## Hf$_{18}$Te$_{17}$ in P4mm
r2SCAN+D3 results
energy of formation: -0.75 eV/atom

## chalcopyrite CdSiAs2 in I-42d, (101) surface
r2SCAN+rVV10 results
surface energy: 0.90 J/m2

## PbO in P4/ncc, (001) surface
HSE06, as a correction to r2SCAN+rVV10 results
ionisation energy by HSE06: 4.48 eV
electron affinity by HSE06 at the most stable face: 1.77 eV

## MgCdZnF$_6$ in P4$_2$nm
HSEsol results
computed band gap: 6.22 eV

## Ba$_4$CuTi$_3$O$_{12}$ in C2/m
r2SCAN+U results
volume: 13.3 Å³/atom

## Sr$_3$AlSb$_3$ in Cmce
DFT-HSE06 results
computed least direct gap: 1.03 eV
computed band gap with spin-orbit coupling: 0.83 eV
observed: band gap = 0.7 eV

## Ca$_2$PN$_3$ in Cmce, (010) surface
DFT-r2SCAN results
surface energy: 0.89 J/m2

## Mg$_2$V$_4$O$_9$ in C2/c
DFT-r2SCAN results
elongation of the equilibrium shape: 1.01
flatness of the equilibrium shape: 1.04
mean surface energy of the equilibrium shape: 1.27 J/m²
formation energy of a 5 nm particle: -2.640 eV per atom
sphericity of the equilibrium shape: 0.94

## ScTi$_2$O in P4/nmm
DFT-r2SCAN results
shear modulus: 50 GPa
Young's modulus: 133 GPa

## SnV$_4$O$_{12}$ in C2
DFT-HSE06 results
computed band gap: 4.37 eV

## Tm$_2$Hf$_2$O$_7$ in Ama2
DFT-HSE06 results
remark: 4f levels left out
computed band gap: 5.35 eV

## HgHfO$_3$ in R$\bar{3}$c
DFT-HSE06 results
net moment: 0.00 μB/atom